## a-InGaZnO4 (cooling rate 270 K/ps), O atom (bonded to 2 In, 1 Ga and 1 Zn; to 2 In and 1 Ga without the defect; 2.05 Å from the defect) at an O vacancy holding one H (charge -1; as H on metal; the missing O was bonded to 1 In, 1 Ga and 1 Zn; nearest metals Zn at 1.5 Å, Ga at 2.0 Å, In at 2.8 Å, In at 3.2 Å and Ga at 3.3 Å)
r2SCAN meta-GGA results
remark: such values missed their lab check; a learned potential made the glass; it may ionize in a larger cell; metals trap two of the electrons, and in HSE06 such forms are almost never as stable as charge +1
quadrupole coupling C_Q of ¹⁷O: 3.12 MHz
field-gradient asymmetry η: 0.57